Simulation summary

r2SCAN+rVV10 run on Nb₂Ti₃S₂Se₈ (space group P3m1, #156) finished: E_f = -1.22 eV per atom
r²SCAN run on NbCo₄Ru₅ (space group P4/mmm, #123) (remark: doubtful: it includes the strain energy of another functional's geometry) finished: E_f = 0.22 eV per atom
PET-OMat-S (machine-learned potential) run on LaCoPb₂ (space group Cmcm, #63) finished: E_f = -0.19 eV per atom
GGA-PBEsol run on ordered FeSi₀.₅Ge₀.₅ (space group P2₁, #4) finished: E_f = -0.39 eV per atom